First-principles data

DFT-PBEsol predicts that a cubic VIrBe₄(100) slab (space group F-43m, no. 216) has a work function Φ of 4.31 eV.

DFT (r2SCAN) gives the (100) surface of Hf2Ni (space group I4/mcm) (no spin) a work function Φ of 3.82 eV.

DFT (r2SCAN) predicts that a tetragonal CrAl₃(111) slab (space group I4/mmm, no. 139) has a work function Φ of 4.28 eV.

DFT (LDA) gives an orthorhombic SrPtZn(201) slab (space group Pnma, no. 62) a work function Φ of 3.28 eV.

DFT (r2SCAN) gives an orthorhombic TbNiGa₄(112) slab (space group Cmcm, no. 63) (no spin) a work function Φ of 4.22 eV.

DFT (r2SCAN) gives an orthorhombic Tb₂Co₃Ge₅(011) slab (space group Ibam, no. 72) a work function Φ of 4.06 eV.

DFT (r2SCAN) predicts that the (312) surface of HfW7 (space group P4/mmm) has a work function Φ of 4.10 eV.

DFT (r2SCAN) gives the (120) surface of LiLu4Ge4 (space group Pnma) a work function Φ of 3.51 eV.

DFT (r2SCAN) predicts that a tetragonal Mg₃Ag₄(105) slab (space group I4/mmm, no. 139) has a work function Φ of 3.96 eV.

DFT (r2SCAN) predicts that a tetragonal Ti₇W₈(310) slab (space group P4₂/mnm, no. 136) has a work function Φ of 4.08 eV.

DFT (r2SCAN) predicts that a hexagonal Ti₃V₂Ge₃(11-22) slab (space group P6₃/mcm, no. 193) has a work function Φ of 4.17 eV.

DFT (r2SCAN) gives an orthorhombic CaPdIn₄(100) slab (space group Cmcm, no. 63) a work function Φ of 4.06 eV.

r2SCAN+rVV10 gives an orthorhombic SrMgIn₂(001) slab (space group Pnma, no. 62) a work function Φ of 2.92 eV.

r2SCAN+rVV10 gives a hexagonal BaZn₃Al₂(11-21) slab (space group P6/mmm, no. 191) a work function Φ of 3.27 eV.

DFT (r2SCAN) predicts that an orthorhombic ScPtGe(210) slab (space group Pnma, no. 62) has a work function Φ of 3.91 eV.

DFT (r2SCAN) predicts that the (310) surface of Y5AlS4 (space group I4/m) has a work function Φ of 2.97 eV.

DFT (r2SCAN) predicts that a L12 MnNi₃(111) slab (space group Pm-3m, no. 221) has a work function Φ of 4.67 eV.

r2SCAN+rVV10 gives the (210) surface of Rh2Sn (space group Pnma) a work function Φ of 4.73 eV.

DFT (r2SCAN) predicts that the (20-21) surface of GdCo3B2 (space group P6/mmm) has a work function Φ of 3.66 eV.

DFT (r2SCAN) predicts that an orthorhombic Dy₂Ni₂Cd₃(111) slab (space group Cmmm, no. 65) (no spin) has a work function Φ of 3.68 eV.

DFT (r2SCAN) predicts that the (010) surface of VW2Mo2 (space group C2/m) has a work function Φ of 4.67 eV.

DFT (r2SCAN) predicts that the (01-15) surface of Fe3Co4Ga (space group R-3m) has a work function Φ of 4.27 eV.

r2SCAN+rVV10 predicts that an orthorhombic Hf₂CuGe₄(061) slab (space group Cmcm, no. 63) has a work function Φ of 4.63 eV.

r2SCAN+rVV10 gives a trigonal Rh₇Ir₂(01-12) slab (space group P-3m1, no. 164) a work function Φ of 5.23 eV.

r2SCAN+rVV10 gives an orthorhombic Y₅Ge₂Te₂(100) slab (space group Cmce, no. 64) a work function Φ of 3.57 eV.

DFT (r2SCAN) gives a monoclinic Zr₂NiSi(100) slab (space group P2₁/m, no. 11) (no spin) a work function Φ of 3.35 eV.

r2SCAN+rVV10 predicts that a tetragonal AgCu₂SbTe₄(102) slab (space group I-42m, no. 121) has a work function Φ of 5.20 eV.

DFT-PBEsol gives a trigonal Y₃Zr₂N₄(0001) slab (space group P-3m1, no. 164) a work function Φ of 4.05 eV.

DFT (r2SCAN) gives a rhombohedral Y₈C₃N(0001) slab (space group R-3m, no. 166) a work function Φ of 3.74 eV.

DFT (r2SCAN) predicts that the (010) surface of Y3Cu2Ga (space group Cmcm) has a work function Φ of 3.09 eV.

r2SCAN+rVV10 predicts that a hexagonal Bi₃OTe₃(10-11) slab (space group P6₃/m, no. 176) (another cut) has a work function Φ of 3.86 eV.

DFT (r2SCAN) gives a hexagonal AuPb(11-20) slab (space group P6₃/mmc, no. 194) a work function Φ of 4.11 eV.